Simulation summary

With r2SCAN+rVV10, we obtain for P21/c-phase Hf0.5Zr0.5O2 doped with silicon (3.12% of cations) and containing uncompensated oxygen vacancies (3.12% of oxygen sites) (stress-free, one quasi-random Zr16Hf15SiO62 cell) an effective coordination number of O of 3.3 and a mean bond length of O of 2.115 Å.